DFT results

Hf6CN5 in R-3, As substituting for N (site 1 of 3), 1 in 20
functional: MACE-MPA-0 (machine-learned potential)
substitution energy E$_{sub}$: 4.7 eV

strontium zinc antimonide (SrZnSb$_{2}$) in P4/nmm, yttrium incorporated on the strontium sublattice, 1 in 8
functional: optB88-vdW
remark: doubtful: it includes the strain energy of another functional's geometry
substitution energy E$_{sub}$: 0.2 eV

thallium indium titanium fluoride (TlInTiF$_{6}$) in Cm, chlorine incorporated on the fluorine sublattice (site 3 of 4), 1 in 24
functional: SG4
remark: doubtful: it includes the strain energy of another functional's geometry
substitution energy E$_{sub}$: 2.1 eV

Sc2FeCo3 in R-3m, Au substituting for Fe, 1 in 4
functional: DFT-HSE06
remark: doubtful: it includes the strain energy of another functional's geometry
substitution energy E$_{sub}$: -0.2 eV

intermetallic NbMo$_{3}$ in P4/mmm, tin incorporated on the niobium sublattice, 1 in 8
functional: DFT-PBEsol
substitution energy E$_{sub}$: 1.3 eV

tetragonal barium tungstate, silver incorporated on the tungsten sublattice, 1 in 4
functional: r²SCAN+rVV10
substitution energy E$_{sub}$: 14.7 eV

yttrium bismuth oxide (Y$_{3}$BiO$_{3}$) in P-1, selenium incorporated on the oxygen sublattice (site 3 of 3), 1 in 12
functional: DFT-HSE06
remark: doubtful: it includes the strain energy of another functional's geometry
substitution energy E$_{sub}$: 3.5 eV

D019 Co$_{3}$Mo, germanium incorporated on the cobalt sublattice, 1 in 18
functional: DFT-PBEsol
substitution energy E$_{sub}$: 0.1 eV